Calculated properties

According to MACE-MPA-0 (machine-learned potential), Mn₂IrGe (F4̄3m, cubic) has a formation energy of -0.16 eV/atom.
According to WC, GeSiO₄ (P2₁/c, monoclinic) (remark: doubtful: it includes the strain energy of another functional's geometry) has a formation energy of -2.14 eV/atom.